Calculated properties

| Compound | Space group | Case | Functional | Remark | Result |
|---|---|---|---|---|---|
| aluminum nitride (AlN) | - | B dopant on an Al site next to a Ca dopant on an Al site, charge +1, spin 1, about C1 symmetry, nucleus: N with 3 Al at 1.90 to 1.92 Å and 1 Ca at 2.25 Å, 3.15 Å from the atom with the most spin | r2SCAN on HSE06 geometries | in a test radical the isotropic part was over 25% off the all-electron value | isotropic ¹⁴N hfcc 20.3 MHz; dipolar hyperfine coupling T of ¹⁴N (A∥ = A_iso + 2T) 16.6 MHz |
| the aqueous cleavage of the Si-O bond of SiH2(SiH3)-OH (a cluster model of silicon) by water | - | 3 further explicit waters, in pure water, an alternative to the lowest path found, direct path with no adduct | r2SCAN-D4/SMD//B3LYP-D4 | this method missed its lab check | free energy of activation ΔG_act (25 °C, max. rise from reactants or any prior minimum) 75.9 kJ mol⁻¹ |
| amorphous HfO2 on amorphous InGa3Zn2O8 | - | O vacancy with added 2 F (charge 0; 1.4 Å into the amorphous HfO2 from the interface; nearest its centre are F at 0.8 Å, F at 1.6 Å and Hf at 1.9 Å) in a stack | PBEsol on HSE06 geometries | atoms' shifts narrowly missed their lab check; one small model of the interface; includes a wider rearrangement of the stack | initial-state O 1s XPS shift produced by the defect at a single atomic site 3.6 Å from its center 0.15 eV; initial-state O 1s XPS shift produced by the defect at a single atomic site 3.9 Å from its center -0.02 eV; initial-state O 1s XPS shift produced by the defect at a single atomic site 4.0 Å from its center -0.06 eV; initial-state Ga 2p XPS shift produced by the defect at a single atomic site 4.3 Å from its center 0.00 eV; initial-state O 1s XPS shift produced by the defect at a single atomic site 4.4 Å from its center -0.03 eV; initial-state O 1s XPS shift produced by the defect at a single atomic site 4.6 Å from its center -0.05 eV |
| α-quartz silica | P3₂21 | missing Si atom next to interstitial H, lowest formation energy configuration for each q | DD-r2SCAN | the supercell may bias an open shell's anisotropy; depends on the cell's size; not checked against measurements | lowest principal value of the force dipole tensor at defect charge q = +1, Fermi level at the top of the valence band (positive when it dilates the crystal) -24.6 eV; middle eigenvalue of the elastic dipole tensor, charge state +1, EF at the valence band maximum (positive for lattice expansion) 2.9 eV; maximum eigenvalue of the elastic dipole tensor Pij for q = +1 and EF = E_VBM (positive = expansive) 14.2 eV |
| gallium nitride (GaN) | - | Ca dopant on a Ga site next to a Mn dopant on a Ga site, charge -1, spin 2, about Cs symmetry, nucleus: Ga with 4 N at 1.94 to 1.95 Å, 3.14 Å from the atom with the most spin, mean of 2 alike | HSE06 hybrid DFT | the isotropic part lacks core polarization | ⁶⁹Ga A-tensor eigenvalue of least magnitude 12.2 MHz; ⁶⁹Ga principal hyperfine coupling constant (second largest in magnitude) 13.1 MHz; principal value of A(⁶⁹Ga) with the greatest magnitude 15.2 MHz |
| Al-terminated NiAl(100) slab with adsorbed cyclo[CH₂CH₂CH₂CHCH] | - | - | detailed balance with unit sticking on optB88-vdW//rev-vdW-DF2 | the same calculation in rev-vdW-DF2 missed its lab check on binding energies | log10(kd/s⁻¹) for desorption at 200 °C -2.0; log10(kd/s⁻¹) for desorption at 300 °C 1.4; log10(kd/s⁻¹) for desorption at 400 °C 3.8 |
| gas-phase ion-pair formation e⁻ + BMe2(SiMe3) → BMe(SiMe3)⁺ + CH3⁻ + e⁻ | - | - | r2SCAN-D4//ωB97X-D3(BJ) | not checked against measurements | minimum energy thermochemically required for the reaction at 0 K 10.10 eV |
| cubic triniobium aluminide (Nb₃Al) | Pm3̄n | freestanding 0.64 nm (111) film, thickness 9 atomic layers, two Al-terminated surfaces, T = 300 K, I ∥ [101̄], resolved by atomic-sphere weights | r2SCAN meta-GGA | - | fraction of the ballistic conductance carried by layer 1 from the top (Al) 1.1 %; fraction of the ballistic conductance carried by layer 2 from the top (Nb) 29.9 %; fraction of the ballistic conductance carried by layer 3 from the top (Al) 0.6 %; fraction of the ballistic conductance carried by layer 4 from the top (Nb) 18.3 %; fraction of the ballistic conductance carried by layer 5 from the top (Al) 0.2 % |
| theta-phase CuAl₂, (112)[11̄0] symmetric tilt GB, Pd on Al site | - | A = 0.83 nm² per solute | DFT (PBEsol) | not checked against measurements; the fracture surfaces are metastable | ΔW_sep per solute atom (Rice-Wang), solute at the most stable site of either fracture surface, negative for embrittlement 0.03 eV |
| transition state for the gas-phase ligand-exchange reaction HfH₂(CH₃O)₂ + AlH₃ → HfH₃(CH₃O) + AlH₂(CH₃O) | - | on the S = 0 spin surface | ωB97X-D3(BJ) | - | d(Al–O) of the forming bond 2.28 angstrom; Al–O Mayer bond order (forming bond) 0.25 |
| monoclinic ZrO2 | P21/c | Si on Zr's site next to Si on Zr's site, charge 0 | r2SCAN meta-GGA | such values missed their lab check | O 1s binding energy shift relative to defect-free bulk in the initial-state approximation (single atom 0.8 Å from the defect centre) 0.54 eV; O 1s binding energy shift relative to defect-free bulk in the initial-state approximation (single atom 1.9 Å from the defect centre) -0.34 eV; O 1s binding energy shift relative to defect-free bulk in the initial-state approximation (single atom 2.1 Å from the defect centre) -0.10 eV; O 1s binding energy shift relative to defect-free bulk in the initial-state approximation (single atom 2.4 Å from the defect centre) -0.10 eV; O 1s binding energy shift relative to defect-free bulk in the initial-state approximation (single atom 2.5 Å from the defect centre) 0.37 eV; O 1s binding energy shift relative to defect-free bulk in the initial-state approximation (single atom 2.6 Å from the defect centre) 0.00 eV |
| the gas-phase oxidative addition Rh(hfac)(CO) + H2O → RhH(hfac)(OH)(CO) | - | hfac: hexafluoroacetylacetonate | transition-state theory with Eckart tunneling on PBE0-D3(BJ)//ωB97X-D3(BJ) | the same calculation in ωB97M-V missed its lab check on rates; may be far slower at low pressure | log10(k∞/cm³ molecule⁻¹ s⁻¹) at 100 °C -15.7; log10(k∞/cm³ molecule⁻¹ s⁻¹) at 200 °C -15.3; log10(k∞/cm³ molecule⁻¹ s⁻¹) at 300 °C -15.0; log10(k∞/cm³ molecule⁻¹ s⁻¹) at 400 °C -14.7 |
| gaseous AlH2Cl | - | name: chlorodihydridoaluminium | G0W0@ωB97X-D3(BJ)//ωB97X-D3(BJ) | not checked against measurements | ionization energy of occupied level 2, counted from the highest, degenerate levels grouped 12.4 eV; ionization energy of occupied level 3, counted from the highest, degenerate levels grouped 12.8 eV; ionization energy of occupied level 4, counted from the highest, degenerate levels grouped 15.4 eV; ionization energy of occupied level 5, counted from the highest, degenerate levels grouped 25.0 eV |
| hexagonal La2O3 | P-3m1 | Co on La's site | HSE06 hybrid DFT | less sure for a partly filled d or f shell; r2SCAN misplaces the host's 4f levels; the carriers may be the host's own; a charge may not be stable; the host's gap may be too narrow; this method missed its lab check | (+4/+3) defect level above the top of the valence band 0.70 eV; (+4/+3) defect level below the bottom of the conduction band 4.54 eV |
| Ruddlesden-Popper-type Sr₄Ti₃O₁₀ with lead substituting for 2 of the strontium atoms in 2 formula units | - | lowest-energy configuration found, relaxed to zero stress, space group P1̄ | DD-PBE0 on r2SCAN+rVV10 geometries | not checked against measurements | computed electronic band gap 2.75 eV |
| (2×2)-O/Ir(111), 0.25 ML in fcc hollow sites | - | band of the symmetric Ir-O stretch of OH bonded to two Ir (one mode per cell) at the reacting site after the step RuCp2 → C10H9Ru* + H* (RuCp2 dissociates at a C-H bond of a ring), slab model with a cell area of 1.0 nm² | DFT (PBEsol) | such values missed their lab check in r2SCAN+rVV10; the product may have lower forms | harmonic normal-mode frequency 453 cm-1 |
| Si (Fd-3m) with Be on 0.781% of the Si sites (3.9×10²⁰ cm⁻³) | - | periodic array of neutral dopants, at the undoped r2SCAN lattice, no spin-orbit coupling | r2SCAN meta-GGA | the same calculation in HSE06 missed its lab check | computed carrier-induced bandgap shift at matched hole density (undoped host, uniform neutralising background) 0.016 eV; hole optical effective mass (undoped host, same hole concentration, jellium background) 0.366 m0; ħω_p (unscreened, undoped host with jellium background, equal hole density) 1.71 eV |
| L10 TiAl(101) / 7.2 O atoms per nm² / L10 TiAl(101) junction | - | stacking from bottom to top, close-packed rows parallel, leads aligned | RPBE | the same calculation in r2SCAN missed its lab check; an idealized interface | separation energy per unit area at the weakest plane 1.46 J m⁻² |
| monoclinic gallium oxide | - | Al dopant on a Ga site, charge 0, at a 6-fold site of Ga, Cs symmetry, atom: the defect's Al, with 6 O as neighbours | HSE06 at r2SCAN's lattice | - | Einstein frequency along the stiffest axis (all other atoms fixed) 432 cm-1 |
| reaction of OH⁻ with the SiGe oxide model cluster Ge(OH)F₂-OSiH₃ in water that breaks the Ge–O bond | - | 1 M etchant, 3 more waters treated explicitly, associative channel | ωB97M-V/SMD//B3LYP-D4 | this method missed its lab check | electronic energy of the pre-reaction complex with respect to the separated reactants -104.8 kJ mol⁻¹; electronic energy of TS1 (Ge–O bond formation) relative to the isolated reactants -83.4 kJ mol⁻¹; first-intermediate (adduct) electronic energy relative to the free reactants -107.2 kJ mol⁻¹; electronic energy change from the isolated reactants to transition state 2 (2 transfers of hydrogen) -88.0 kJ mol⁻¹; electronic energy of the adduct intermediate IM2 with respect to the separated reactants -180.6 kJ mol⁻¹; electronic energy at the third saddle point (forming Ge···O bond) with the separated reactants taken as zero -153.7 kJ mol⁻¹ |
| SiH₂(a) → SiH(a) + H(a) on CoSi₂(110)-Co/Si | - | - | rev-vdW-DF2 | this method missed its lab check; the saddle has no imaginary mode on a rigid slab | intrinsic activation energy of the surface step, from the adsorbed reactant 0.02 eV |
| Si(100)-(2×1), with one H on each dimer atom | - | reaction Si-H* + VCl4 → Si-VCl3* + HCl (ligand exchange on a hydrogen-ended surface), 1.18 nm² cell | HSE06-D3(BJ)//r2SCAN+rVV10 | not checked against measurements | energy barrier measured from the adsorbed state 1.13 eV; energy of the transition state above the separated reactants 0.64 eV; backward barrier from the adsorbed products 0.53 eV; maximum uphill energy along the full pathway through desorption, from any state to any later one 1.13 eV |
| cleavage of the Ti–O bond by HCl in water for the TiF₃-OTi(OH)₃ cluster model of TiO₂ | - | explicit solvation by 3 extra waters, 1 molar etchant in preassociated form, bond from metal to entering group formed first | ωB97M-V/C-PCM//B3LYP-D4 | this method missed its lab check; includes the metal's uptake of water; the metal may hold too few waters; forms with a further bridge, which can be much lower, were left out | Gibbs free energy of association of the separated reactants into the reactant complex at 25 °C -64.3 kJ mol⁻¹; G_rel of the 1st TS (forming Ti–Cl bond, 25 °C, zero at separated reactants) -49.2 kJ mol⁻¹; relative free energy ΔG of IM1 at 25 °C (bond still intact, new ligand other than water at the metal centre, separated reactants taken as zero) -78.4 kJ mol⁻¹; TS2 free energy referenced to the free reactants (H-transfer step, T = 25 °C) -18.7 kJ mol⁻¹; Gibbs free energy of TS3 (Ti-O bond cleavage) relative to the separated reactants at 25 °C -13.5 kJ mol⁻¹ |
| orthorhombic dinickel silicide (Ni₂Si) | Pnma | Br bound to the Si vacancy | r2SCAN+rVV10 on rescaled r2SCAN geometries | not checked against measurements; the whole cell distorts with the interstitial, so it may depend much on the cell's size; the small cell strains the interstitial, raising its energy | log10 of the vacancy concentration per host atom required to trap 50% of the Br at 100 °C -71.9; log10 of the vacancy concentration per host atom required to trap 50% of the Br at 400 °C -39.9; log10 of the vacancy concentration per host atom required to trap 50% of the Br at 800 °C -25.0 |
| hexagonal boron nitride | - | antisite N on the B sublattice next to an O dopant on a N site, at the measured lattice, charge +1, Cs symmetry, atom: the defect's N, with 2 N as neighbours | r2SCAN meta-GGA | - | Einstein frequency along the stiffest axis (all other atoms fixed) 977 cm-1; middle principal Einstein frequency of the atom with the rest of the lattice held fixed 899 cm-1; ν̃_E (softest axis, all other atoms fixed) 528 cm-1 |
| amorphous In-Ga-Zn-O (In:Ga:Zn = 1:1:4) | - | O atom (neighbours Ga at 1.89 Å (which has 4 O), Zn at 1.95 Å (4 O), Zn at 2.12 Å (5 O), Zn at 2.17 Å (4 O)), quenched structure 5, no defects, broadening of 1 eV, energy axis shifted so the ZnO peak matches experiment | r2SCAN with half a core hole | such values missed their lab check; a learned potential made the glass | rising-edge energy at 0.25 Mb in the O K-edge absorption spectrum 532.31 eV; O K-edge XAS intensity-weighted average energy (IWAE, 528–548 eV) 538.79 eV; energy of the absorption maximum in the single-peaked O K-edge spectrum 537.0 eV |
| polar orthorhombic (Pca21) Hf₀.₅Zr₀.₅O₂ with Al on 6.25% of the cation sites and H on 3.12% of the anion sites | - | stress-free, one Hf₁₅Zr₁₅Al₂O₆₂H₂ SQS, monodomain, 1 = long axis, 3 = polarization direction with fluorite as the nonpolar reference | r2SCAN meta-GGA | not checked against measurements | elastic constant C11 330 GPa; elastic constant C22 388 GPa; elastic constant C33 389 GPa; elastic constant C23 131 GPa; elastic constant C13 100 GPa; elastic constant C12 129 GPa |
| clean Co(0001) surface | - | band of the in-plane vibration of H bonded to three Co (the higher in wavenumber of 2 such; one mode per cell) at the reacting site after the step EtSH → SEt* + H* (EtSH dissociates at a bond to H), slab model with a cell area of 0.8 nm² | DFT (PBEsol) | not checked against measurements; the product may have lower forms | surface-normal component of the infrared intensity per cell 0.0 km/mol |
| amorphous In-Ga-Zn oxide (In:Ga:Zn = 5:1:3) | - | Zn atom (bonded to 4 O; 2.87 Å from the defect) at interstitial H (charge +1; as a hydroxyl; nearest metals In at 2.5 Å, Ga at 2.5 Å, Zn at 2.9 Å, In at 2.9 Å and In at 3.1 Å) | LAK on r2SCAN geometries | such values missed their lab check; a learned potential made the glass; includes a lasting rearrangement of the glass | ⁶⁷Zn quadrupole coupling constant (C_Q) -28.1 MHz |
| bilayer of GaSe-type Ga2SeTe (Se-Ga-Ga-Te from the bottom) in AbbA CbbC stacking | - | atomic planes listed from the bottom, A/B/C for anions and a/b/c for cations | r2SCAN+rVV10 | - | vdW gap d_vdW (atomic plane to atomic plane) 3.401 angstrom; interlayer C-mode frequency (rigid-layer approximation) 12.5 cm-1; interlayer breathing frequency ωLB in the rigid-layer model 21.6 cm-1 |
| gaseous TiF2Cl | - | name: chlorodifluorotitanium | G0W0@ωB97X-D3(BJ)//ωB97X-D3(BJ) | not checked against measurements | ionization energy of occupied level 7, counted from the highest, degenerate levels grouped 16.2 eV; ionization energy of occupied level 8, counted from the highest, degenerate levels grouped 16.4 eV; ionization energy of occupied level 9, counted from the highest, degenerate levels grouped 24.7 eV; ionization energy of occupied level 10, counted from the highest, degenerate levels grouped 36.2 eV |
| α-alumina | - | interstitial Cu, spin-polarized, total moment 2 μB at charge state +3 and 1 μB at charge state +2 | r2SCAN meta-GGA | this method missed its lab check | (+3/+2) defect level above the top of the valence band 0.48 eV; (+3/+2) defect level below the bottom of the conduction band 6.67 eV |